Computed values

According to transition-state theory on rev-vdW-DF2//r²SCAN+rVV10 (no better than guessing on published processes), the initial uptake of MoCl5 with no inhibitor on clean Ir(111) compared with amorphous SiO2 with an OH density of 4.1 nm⁻² (at 10 Pa precursor) (remark: this method missed its lab check on sticking probabilities; first steps on ideal surfaces, not a film's selectivity; one patch of a glass that a learned potential made; the slab has a lower form; this approach missed its lab check on selectivity; uptake on Ir(111) may be too high; uptake on SiO2 may be too low) has a log10 uptake rate on Ir(111) minus log10 uptake rate on SiO2 at 250 °C of 2.0, a log10 uptake rate on Ir(111) minus log10 uptake rate on SiO2 at 400 °C of 2.5 and a log10 uptake rate on Ir(111) minus log10 uptake rate on SiO2 at 550 °C of 2.8.